1. 4H-SiC in P63mc, vanadium (V, which isn't a vacancy) on Si's site next to a vacancy of C, in its lowest form at each charge: HSEsol (remark: the spin is unsure; not checked against measurements) (0/-1) level relative to the valence band maximum 1.70 eV, pressure coefficient of the energy separation from the VBM up to the (0/-1) level -3 meV/GPa, shift per unit pressure of the (0/-1) trap depth measured from the conduction band edge, EC − ET 5 meV/GPa
2. amorphous InGaZnO₄ (a-InGaZnO₄), O atom (bonded to 1 In, 1 Ga and 1 Zn; 2.86 Å from the defect) at an O vacancy with one H 2.4 Å away (charge -1; as H on metal; the missing O was bonded to 3 In and 1 Ga; the metals nearest to the vacant site are Ga at 1.4 Å, In at 1.9 Å, In at 2.1 Å, In at 2.5 Å and Ga at 3.4 Å): HSE06 on r²SCAN geometries (remark: such values missed their lab check; a learned potential made the glass; it may ionize in a larger cell; metals trap two of the electrons, and in HSE06 such forms are almost never as stable as charge +1) nuclear quadrupole coupling constant C_Q of ¹⁷O 5.33 MHz
3. polar Pca2₁ HfO₂ with cation-site fractions of 6.25% La and 6.25% Ta, (001) film, +2% biaxial strain, Hf₂₈La₂Ta₂O₆₄ SQS cell, homogeneous polarization switching with polar and spacer layers interchanged: HSE06 on r²SCAN+rVV10 geometries (remark: the band's highest image may be no saddle) computed bandgap (at the transition state) 5.45 eV
4. an N vacancy with added F near the interface of SiO2 on GaN(1-100), 0.5 Å into the GaN from interface 1: HISS (remark: one site in one model; not checked against measurements) energy released on binding a free F atom with the Fermi level at the bottom of the GaN conduction band 4.92 eV
5. interstitial O near the interface of SiO₂ with the polar 4H-SiC faces, (0001) and (000-1), SiO₂/4H-SiC interface 1 (Si face, (0001)), 7.2 Å into the 4H-SiC, bonded to 1 C and 2 Si for q = +2, to 4 Si for q = -2: TASK (remark: one site in one model; the same calculation in HSE06 missed its lab check) spacing of the (q/q−1) and (q+1/q) charge transition levels, U_eff = ε(q/q−1) − ε(q+1/q), at q = -1 -3.15 eV
6. Nb on W's site beside O on Se's site in free-standing monolayer 2H-WSe2: rev-vdW-DF2 stable defect charge q (EF = midgap) -1 e
7. indium zinc oxide (amorphous, 1 In per 1 Zn), In atom (bonded to 5 O and 1 H; to 6 O without the defect; 1.96 Å from the defect) at an O vacancy holding one H (charge +1; as H on metal; the missing O was bonded to 3 In; nearest metals In at 1.9 Å, In at 2.3 Å, In at 2.6 Å, Zn at 3.3 Å and Zn at 3.3 Å): r²SCAN (remark: such values missed their lab check, which had only other elements; a learned potential made the glass; includes a lasting rearrangement of the glass) C_Q(¹¹⁵In) 88 MHz, electric-field-gradient (EFG) asymmetry η 0.63
8. SiCl₄ adsorbate on delta-Ni₂Si(100) indexed with b < a < c, Ni termination, precovered with Si at 15.3 nm⁻², surface cell area 1.05 nm²: optB88-vdW//rev-vdW-DF2 (remark: the same calculation in rev-vdW-DF2 missed its lab check on clean surfaces) adsorption energy E_ads (negative = bound) -0.60 eV